Calculated properties

Cs₄Ca₂Cl₄I₃Br (space group #38) / r²SCAN / average electron effective mass 0.50 mₑ
LuAuAl (space group #157) / vdW-DF2 / DOS near EF (about ±0.4 eV) 0.504 states/eV per atom